Calculated properties

(010)-oriented ordered TaAs0.5P0.5 surface (space group Imm2), 6.8 Å film by DFT (PBEsol) (remark: doubtful: it includes the strain energy of another functional's geometry) -> E_surf 2.71 J/m^2